At the MACE-MPA-0 (machine-learned potential) level, Na2GeClBr3 (Immm) shows a lowest optical phonon frequency at Γ (imaginary shown as negative) of -86.12 cm⁻¹.